Calculated properties

FeNiAl2 (P4/mmm) by DFT (r2SCAN) (remark: without LO-TO splitting) -> highest Γ-point phonon frequency 405 cm-1